DFT results

| formula | space group | theory | energy of formation [eV per atom] |
|---|---|---|---|
| Y3Fe4Al2 | P-1 | r2SCAN meta-GGA | -0.17 |
| LiCdCl3 | P21/m | r2SCAN meta-GGA | -1.64 |